First-principles data

Task: estimate the OFR2 result for YbNi2Si2 (space group I4/mmm).
Answer: density of states within about 0.2 eV of the Fermi level 0.586 states/eV per atom

Q: What does DFT (r2SCAN) give for TiRu2Ta (space group Fm-3m)?
A: The density of states within about 0.2 eV of the Fermi level is 0.908 states/eV per atom, the mean Fermi velocity is 3.290 10⁵ m/s, the shear modulus (Hill average) is 86.07 GPa, the Young's modulus (Hill average) is 231.7 GPa, the elastic constant C11 is 351.8 GPa and the elastic constant C12 is 200.0 GPa.

Task: estimate the WC result for AgCo2Al3 (space group P4/mmm).
Answer: density of states within about 0.2 eV of the Fermi level 0.513 states/eV per atom

Task: estimate the r²SCAN-L result for GaAgZr (space group P-6m2).
Answer: density of states within about 0.2 eV of the Fermi level 0.656 states/eV per atom and mean Fermi velocity 3.781 10⁵ m/s

Q: What does DFT (r2SCAN) give for ZnAgCaSi2 (space group I-4m2) (+3% biaxial (001) strain at constant perpendicular cell length)?
A: The density of states within about 0.2 eV of the Fermi level is 0.204 states/eV per atom, the energy relative to the unstrained cell is 17.62 meV/atom and the mean in-plane stress, positive in tension is 4.758 GPa.

Q: What does DFT (r2SCAN) give for Ta3GeC (space group Cmcm)?
A: The density of states within about 0.2 eV of the Fermi level is 0.369 states/eV per atom.

Q: What does OFR2 give for PdV4 (space group I4/mmm)?
A: The density of states within about 0.2 eV of the Fermi level is 1.181 states/eV per atom.

Task: estimate the DFT (r2SCAN) result for Ta4CuGa (space group I422).
Answer: density of states within about 0.2 eV of the Fermi level 0.582 states/eV per atom

Q: What does DFT (LDA) give for Al2LuSi2 (space group P-3m1) (+1.6% biaxial (0001) strain at constant perpendicular cell length)?
A: The density of states within about 0.2 eV of the Fermi level is 0.300 states/eV per atom.

Q: What does WC give for ZrAuLi2 (space group Pmm2)?
A: The density of states within about 0.2 eV of the Fermi level is 0.632 states/eV per atom and the mean Fermi velocity is 3.581 10⁵ m/s.

Task: estimate the DFT (LDA) result for ZrSi2 (space group Cmcm) (+3% uniaxial strain along [100]).
Answer: density of states within about 0.2 eV of the Fermi level 0.281 states/eV per atom

Q: What does OFR2 give for SnMgTe2 (space group R-3m) (under an applied pressure of 0.5 GPa)?
A: The density of states within about 0.2 eV of the Fermi level is 0.019 states/eV per atom.

Q: What does DFT (PBEsol) give for ZnMgSr2N (space group P4/mmm)?
A: The density of states within about 0.2 eV of the Fermi level is 0.666 states/eV per atom, the shear modulus (Hill average) is 27.82 GPa, the Young's modulus (Hill average) is 69.45 GPa, the elastic constant C11 is 86.39 GPa, the elastic constant C12 is 18.56 GPa and the elastic constant C13 is 26.61 GPa.

Task: estimate the WC result for A15 Cr3Ge (-4.5% biaxial (111) strain at constant perpendicular cell length).
Answer: density of states within about 0.2 eV of the Fermi level 0.676 states/eV per atom

Task: estimate the DFT (PBEsol) result for NiAg5 (space group Cmmm) (+0.75% biaxial strain in the (001) plane).
Answer: density of states within about 0.2 eV of the Fermi level 0.385 states/eV per atom, energy relative to the unstrained cell 0.499 meV/atom and mean in-plane stress, positive in tension 0.609 GPa

Q: What does PBEsol+SOC give for NiRh2Sb (space group I4/mmm)?
A: The density of states within about 0.2 eV of the Fermi level is 1.191 states/eV per atom, the largest spin moment on one atom is 0.224 μB and the largest orbital moment on one atom, in size is 0.017 μB.

Task: estimate the LAK result for AuPd (space group I41/amd) (on the lattice of PtPd).
Answer: density of states within about 0.2 eV of the Fermi level 0.445 states/eV per atom

Task: estimate the DFT (r2SCAN) result for Co2CdP2 (space group I4/mmm) (under biaxial strain of +0.75% in the (100) plane).
Answer: density of states within about 0.2 eV of the Fermi level 0.613 states/eV per atom, energy relative to the unstrained cell 1.180 meV/atom and mean in-plane stress, positive in tension 1.904 GPa

Q: What does DFT (PBEsol) give for Mg7Zn (space group P-6m2) (remark: doubtful: the k-mesh, or the interpolation on it, may be too coarse)?
A: The density of states within about 0.2 eV of the Fermi level is 0.317 states/eV per atom.

Task: estimate the rev-vdW-DF2 result for TaZr3C2N2 (space group R-3m) (under biaxial strain of +3% in the (0001) plane).
Answer: density of states within about 0.2 eV of the Fermi level 0.312 states/eV per atom, energy relative to the unstrained cell 32.78 meV/atom and mean in-plane stress, positive in tension 14.18 GPa

Task: estimate the DFT (r2SCAN) result for InCoSi (space group P21/m) (under biaxial strain of +3% in the (010) plane).
Answer: density of states within about 0.2 eV of the Fermi level 0.514 states/eV per atom, energy relative to the unstrained cell 17.28 meV/atom and mean in-plane stress, positive in tension 5.599 GPa

Task: estimate the hybrid DFT (HSE06) result for Al2NiMo (space group P4mm).
Answer: density of states within about 0.2 eV of the Fermi level 0.398 states/eV per atom and mean Fermi velocity 4.813 10⁵ m/s

Q: What does DFT (LDA) give for SnAgY (space group F-43m)?
A: The density of states within about 0.2 eV of the Fermi level is 0.128 states/eV per atom.

Q: What does SCAN give for TiW4Ta (space group Cmm2)?
A: The density of states within about 0.2 eV of the Fermi level is 0.826 states/eV per atom.